{"compound": "Ca2Ag2SiO5", "space_group": "P-1", "method": "r²SCAN", "atomic volume [Å3/atom]": 16}
{"compound": "AlScSe3", "space_group": "Cmc21", "method": "r²SCAN+rVV10", "density [g/cc]": 4.12, "atomization energy per atom [eV per atom]": 4.69}
{"compound": "Be3TiZr2Si3", "space_group": "P63/mcm", "method": "r²SCAN", "K0 [GPa]": 142}
{"compound": "V2OCl4", "space_group": "P42/m", "method": "r²SCAN+U+rVV10", "magnetic moment [μ_B/atom]": 0.6}